DFT results

AgPdNa2F6 in Fm-3m, no. 225 by rev-vdW-DF2 (remark: doubtful: it includes the strain energy of another functional's geometry) → enthalpy of formation -1.8 eV per atom